Co2Sn3Te3 (R-3) by r2SCAN => atomic volume 23.8 A^3/atom
Co9Hf2Zr (R-3m), (11-23) face by r2SCAN => surface energy σ 2.48 J/m2